Calculated properties

compound  system  theory  distance between the central Si and the leaving N [Å]  imag. freq. (abs. value) [cm⁻¹]
transition state 2 of the Si(OH)3-NHSiH3 + HF2⁻ reaction in water (Si-N cleavage, silicon nitride cluster model)  4 further explicit waters, etchant at 1 mol/L, associative path; at this point: H transfer  B3LYP-D4/C-PCM  1.813  989